{"compound": "4H-SiC(000-1) with single-bilayer steps and hydrogen passivation everywhere but the reaction site", "system": "reaction H(g) + CH3* → CH4(g) (abstraction by a radical) at a surface Si atom at a step's edge, a neighbouring Si bears H, 2.62 nm² cell", "method": "transition-state theory on rev-vdW-DF2//r2SCAN+rVV10", "remark": "r2SCAN+rVV10 missed its lab check on barriers", "log10(rate/s⁻¹) per free site from the gas at 1 Torr, 1100 °C": 3.3, "log10(rate/s⁻¹) per free site from the gas at 1 Torr, 1350 °C": 3.6, "log10(rate/s⁻¹) per free site from the gas at 1 Torr, 1600 °C": 3.9}
{"compound": "gas-phase dissociation Ge(OH)(OtBu) → Ge(OH) + OtBu", "method": "CCSD(T)//ωB97X-D3(BJ)", "remark": "not checked against measurements", "bond cleavage energy at 0 K [eV]": 4.15}
{"compound": "baddeleyite-type HfO2", "system": "(In_Hf + Sn_Hf) complex, charge 0, spin 1/2, about C1 symmetry, nucleus: O with 2 Hf at 2.01 to 2.04 Å and 1 In at 2.20 Å, 2.8 Å from the atom with the most spin", "method": "DFT-HSE06", "remark": "a lower, rearranged state exists", "integrated p spin density inside the atomic PAW sphere [electrons]": 0.021}
{"compound": "solid C8H24B2N2 (SMILES CC(C)(C)[NH+]1[BH2-][NH+](C(C)(C)C)[BH2-]1)", "system": "molecular crystal, space group Pbca, 4 formula units per primitive cell", "method": "rev-vdW-DF2", "remark": "this method missed its lab check on differences between like compounds; melting and decomposition are ignored; this functional's sublimation energies depend on the pseudopotentials", "log10 of the vapor pressure in Pa at 25 °C": -1.1, "log10 of the vapor pressure in Pa at 50 °C": 0.2, "log10 of the vapor pressure in Pa at 100 °C": 2.2, "log10 of the vapor pressure in Pa at 150 °C": 3.7, "equilibrium sublimation temperature at p = 1 Torr [K]": 371}
{"compound": "gas-phase dissociative electron attachment e⁻ + WCp2H2 → WCpH2 + Cp⁻", "method": "CCSD(T)//ωB97X-D3(BJ)", "remark": "not checked against measurements; some of this molecule's thresholds have a large triples correction; a ground state's spin is unsure", "E_th (thermochemical, 0 K) [eV]": 3.88}
{"compound": "GaAlSb2", "space_group": "P-4m2", "system": "Re on Al's site, an ordered alloy", "method": "G0W0@r2SCAN + r2SCAN+rVV10 relaxation energies", "remark": "spin-orbit coupling matters here, and is left out; less sure for a partly filled d or f shell; not converged with the cell's size; not checked against measurements", "ε(0/+) − E_v [eV]": 0.23}
{"compound": "BN", "space_group": "F-43m", "system": "C on B's site next to a vacancy of B, charge 0, spin 1, about Cs symmetry, nucleus: N with 3 B at 1.51 to 1.52 Å, with the most spin", "method": "r2SCAN on HSE06 geometries", "remark": "in a test radical the isotropic part was over 25% off the all-electron value", "¹⁴N Fermi contact hyperfine constant [MHz]": 29.5, "axial part b of the ¹⁴N hyperfine interaction (A∥ = a_iso + 2b) [MHz]": 14.0}
{"compound": "RhSi", "space_group": "Pnma", "system": "Ti migration by the vacancy mechanism, on Rh's site, paired with a vacancy of Rh, axes b < a < c", "method": "DFT-r2SCAN", "Bader charge on Ti at the saddle point [e]": 1.42, "magnetic moment of Ti at the transition state [Bohr magnetons]": 0, "saddle-point relaxation volume [Å³]": 6.6, "d_min(Ti-Si) at the TS [Å]": 2.48, "d_min(Ti-Rh) at the TS [Å]": 2.62}
{"compound": "reaction HI* → H* + I* on Rh(111) precovered with 1.9 acac per nm²", "system": "1.57 nm² cell, acac: acetylacetonate", "method": "harmonic transition-state theory on rev-vdW-DF2", "remark": "this method missed its lab check on clean surfaces' barriers; the saddle is mainly another motion than the bond's breaking", "log10 of the rate constant of the forward reaction in s⁻¹ at 200 °C": 12.4, "log10 of the rate constant of the forward reaction in s⁻¹ at 300 °C": 12.5, "log10 of the rate constant of the forward reaction in s⁻¹ at 400 °C": 12.6, "log10 of the reverse reaction rate per site in s⁻¹ at unit coverages and 300 °C": -3.8}
{"compound": "amorphous In-Ga-Zn oxide (In:Ga:Zn = 2:3:1)", "system": "In atom (neighbours O at 2.13, 2.14, 2.17, 2.25 and 2.30 Å; H at 1.94 Å; nearest metal In at 3.16 Å; 1.94 Å from the defect) at an O vacancy holding one H (charge 0; as H on metal; the missing O was bonded to 3 In; nearest metals In at 2.0 Å, In at 2.1 Å, Ga at 2.4 Å, In at 2.6 Å and Ga at 3.1 Å)", "method": "HSE06 on r2SCAN geometries", "remark": "a learned potential made the glass; it may ionize in a larger cell; this form is never the stable one in HSE06", "atomic s spin population ρ_s in the PAW sphere [electrons]": 0.010, "p component of the local spin magnetization in the PAW sphere [electrons]": 0.009, "atomic d spin population ρ_d within the PAW radius [electrons]": 0.003}
{"compound": "monoclinic Ga2O3", "system": "(Li_Ga + H_i) complex, charge 0, spin 1/2, on the Ga site with 4 O at a mean 1.84 Å, about C1 symmetry, nucleus: O with 2 Ga at 1.89 to 2.00 Å and 1 Li at 1.90 Å, with the most spin", "method": "DFT-HSE06", "integrated p spin density inside the atomic PAW sphere [electrons]": 0.666}
{"compound": "reaction Ti(CH3)2Cp2* → Ti(CH3)2(Cp)* + (Cp)* on Si-terminated C49-TiSi2(021) (axes a < c < b)", "method": "rev-vdW-DF2", "remark": "this method missed its lab check; the path may rise further; the barrier may be far too high, as the path may not begin at the reactant's lowest pose; only an estimate, as no saddle converged", "forward activation barrier from the adsorbed reactant [eV]": 1.47, "E_TS − E(gas-phase reactant) [eV]": 0.22}
{"compound": "AlCl3* dissociating to AlCl2* + Cl* on Al/Ni-terminated NiAl(110) at 1.2 iPr-dad/nm²", "system": "1.64 nm² cell, iPr-dad: 1,4-diisopropyl-1,4-diazabutadiene", "method": "optB88-vdW//rev-vdW-DF2", "remark": "the same calculation in rev-vdW-DF2 missed its lab check on clean surfaces' barriers", "forward activation barrier from the adsorbed reactant [eV]": 0.33, "E_TS − E(gas-phase reactant) [eV]": -1.88}
{"compound": "monoclinic ZrO2", "space_group": "P21/c", "system": "Nb on Zr's site next to Y on Zr's site, charge 0", "method": "DFT-r2SCAN", "remark": "such values missed their lab check", "initial-state O 1s BE shift vs. pristine bulk (one atom, 0.6 Å from defect center) [eV]": 0.31, "initial-state ΔE_B(O 1s), defective minus perfect crystal, for a single atom 2.4 Å from the defect centre (lower signed value of 2 site types there) [eV]": -0.27, "O 1s BE(defective) − BE(pristine), initial state only, single atom, higher-valued of 2 kinds of site at 2.4 Å from the defect centre [eV]": 0.29, "initial-state O 1s BE shift vs. pristine bulk (one atom, 2.5 Å from defect center) [eV]": -0.28, "initial-state O 1s BE shift vs. pristine bulk (one atom, 2.8 Å from defect center) [eV]": 0.62, "initial-state O 1s BE shift vs. pristine bulk (one atom, 2.9 Å from defect center) [eV]": 0.06}
{"compound": "amorphous In-Ga-Zn oxide (In:Ga:Zn = 3:2:1)", "system": "In atom (bonded to 6 O; 3.11 Å from the defect) at an O vacancy (charge +2; the missing O was bonded to 2 In and 1 Ga; nearest metals Ga at 2.3 Å, In at 2.5 Å, In at 2.6 Å, Zn at 2.9 Å and In at 3.1 Å)", "method": "DFT-r2SCAN", "remark": "not checked against measurements; a learned potential made the glass; without the cell's charged background, about 0.2 eV higher per unit of positive charge; with the core hole its sign may differ", "initial-state chemical shift of the In 1s binding energy from its mean in the defect-free film [eV]": -0.33, "In 1s binding energy shift in the initial-state approximation, relative to the same atom without the defect [eV]": -0.29}
{"compound": "hydroxylated anatase TiO2(001), with 4.7 terminal OH per nm²", "system": "reacted ZrCp(NMe2)3 (turned into C11H24N3Zr (with H from the slab, on O)), coverage 0.78 per nm²", "method": "r2SCAN on r2SCAN+rVV10 geometries", "remark": "the real surface's full reconstruction is left out; other products may be lower", "change in vacuum level on adsorption (after minus before) [eV]": -0.66}
{"compound": "Ti2AlC", "space_group": "P6_3/mmc", "system": "helium trapped by the carbon vacancy", "method": "PBEsol on rescaled r2SCAN geometries", "remark": "not checked against measurements", "log10 of the vacancy-to-host-atom ratio at which half of the helium is trapped at 100 °C": -4.7, "log10 of the vacancy-to-host-atom ratio at which half of the helium is trapped at 400 °C": -2.7, "log10 of the vacancy-to-host-atom ratio at which half of the helium is trapped at 800 °C": -1.8}
{"compound": "amorphous ternary oxide containing gallium and zinc in a mole ratio of 1 to 2", "system": "O atom (bonded to 1 Ga and 3 Zn; 2.63 Å from the defect) at interstitial H (charge -1; as H on metal; nearest metals Zn at 1.7 Å, Zn at 1.7 Å, Zn at 2.6 Å, Ga at 2.7 Å and Zn at 2.7 Å)", "method": "HSE06 on r2SCAN geometries", "remark": "such values missed their lab check; a learned potential made the glass; usually not the lowest form at this charge; the sign means little, as η is near 1", "¹⁷O quadrupolar coupling constant C_Q [MHz]": -2.17}
{"compound": "polar orthorhombic (Pca21) Hf0.5Zr0.5O2 with Al on 6.25% of the cation sites and Cl on 3.12% of the anion sites", "system": "stress-free, one quasi-random Hf15Zr15Al2O62Cl2 cell", "method": "r2SCAN+rVV10", "direction-averaged clamped-strain static permittivity": 23.8, "static dielectric tensor component ε_11 at fixed strain, with 1 along the long axis a": 19.1, "ε_22^S (static)": 25.4, "clamped static relative permittivity along the polar axis c": 27.0}
{"compound": "Ir(C2H4)2(acetylacetonate) adsorbed on the Ir(211) surface pre-covered by 6.6 CH3 species per nm²", "system": "1.82 nm² cell, acac: acetylacetonate", "method": "RPBE//rev-vdW-DF2", "remark": "the same calculation in rev-vdW-DF2 missed its lab check on clean surfaces", "adsorption energy E_ads (negative = bound) [eV]": 0.41}
{"compound": "regular silicon–oxygen bond near the interface of SiO2 on GaN(1-100)", "system": "1.3 Å into the amorphous SiO2 from interface 1, total charge 0, reaction: among the atoms of Si-O + a free H atom, a step that forms O-H", "method": "LC-ωPBE", "remark": "one path at one site in one model; not checked against measurements", "E_IS relative to neutral site + free H atom [eV]": 0.14}
{"compound": "tetragonal PbTiO3", "space_group": "P4mm", "system": "interstitial Co", "method": "DFT-r2SCAN", "nearest-neighbour Co–O distance, charge state 0 [Å]": 2.00}
{"compound": "Ruddlesden-Popper phase Sr4Sn3O10", "system": "stress-free, space group P21/c", "method": "r2SCAN+rVV10", "remark": "not checked against measurements; the Ruddlesden-Popper cell can't hold tilts that may lower it", "Sn effective coordination number": 6, "maximum displacement of tin atoms from their ideal sites [Å]": 0.08, "maximum displacement of oxygen atoms from their ideal sites [Å]": 0.39}
{"compound": "clean Si(100)-p(2×2) asymmetric-dimer surface after addition of 13.5 F/nm²", "system": "one impact of a neutral 5 eV Cl atom, incident along the normal, aimed at a point 0.1 Å from the highest Si atom, on a line that passes 1.30 Å from F 0.8 Å above the top and 1.50 Å from F 0.6 Å above the top, slab at 0 K, depths below the host's highest atom, negative above it", "method": "r2SCAN molecular dynamics", "remark": "one trajectory, not a mean", "shortest projectile–atom distance in the 116.3 fs snapshot [Å]": 2.54, "shortest projectile–atom distance in the 158.7 fs snapshot [Å]": 2.03, "shortest projectile–atom distance in the 201.5 fs snapshot [Å]": 2.14, "shortest projectile–atom distance in the 242.1 fs snapshot [Å]": 2.20}